Computed values

formula; symmetry; system; functional; remark; result
Pb2ZrTiO6; Pm, No. 6; substitutional P on the O site (next to 1 Zr), sublattice concentration 1/18; r2SCAN; -; "net spin moment of the cell 1 μB; largest spin moment on one atom 0.306 μB"
behierite (BTaO4); -; substitutional W on the Ta site, sublattice concentration 1/6; PBEsol; -; net spin moment of the cell 0.999 μB
GeBiSbTe4; -; substitutional As on the Te site (next to 3 Bi and 3 Sb) in a sheet, doped with 25% arsenic; PBE; doubtful; "net spin moment of the cell 0.219 μB; largest spin moment on one atom 0.027 μB"
VCoSi; F-43m, No. 216; substitutional Zn on the Si site, sublattice concentration 1/8; LDA; doubtful: the moment doesn't fit the electron count, so bands are partly filled on this k-mesh; "net spin moment of the cell 0.847 μB; largest spin moment on one atom 0.195 μB"
K4SnTe4; P-43m, No. 215; substitutional As on the Te site, doped with 25% arsenic; PBEsol+D3; -; "net spin moment of the cell 1 μB; largest spin moment on one atom 0.271 μB"
KTaO3; Pm-3m, No. 221; neutral Ta vacancy defect, periodic cell with 35 atoms; r2SCAN; -; "net spin moment of the cell 5 μB; largest spin moment on one atom 0.573 μB"
ZnV2O6; C2; Mo substituting for V, 1 in 8; PBE; -; "net spin moment of the cell 1 μB; largest spin moment on one atom 0.240 μB"
W2Se3Te; P3m1, No. 156; substitutional vanadium on the W site (next to 3 Se and 3 Te), sublattice concentration 1/8; rev-vdW-DF2; doubtful: the moment doesn't fit the electron count, so bands are partly filled on this k-mesh; "net spin moment of the cell 0.629 μB; largest spin moment on one atom 0.268 μB"
CdCl2; -; In substituting for Cd in a sheet, 14.3% In; PBEsol; doubtful; "net spin moment of the cell 1 μB; largest spin moment on one atom 0.385 μB"
AlF3; Pm-3m; neutral Al vacancy, 32-atom cell; LDA; -; "net spin moment of the cell 3 μB; largest spin moment on one atom 0.314 μB"
Ga6P3As2Sb; P3m1; Fe substituting for Ga (next to 3 As and 1 P), 5.56% Fe; PBE; doubtful: the moment doesn't fit the electron count, so bands are partly filled on this k-mesh; "net spin moment of the cell 4.113 μB; largest spin moment on one atom 3.062 μB"
SnSSe; P3m1, No. 156; substitutional Nb on the Sn site (site 2 of 2), doped with 12.5% niobium; PBE+D3(BJ); doubtful: the moment doesn't fit the electron count, so bands are partly filled on this k-mesh; "net spin moment of the cell 0.556 μB; largest spin moment on one atom 0.181 μB"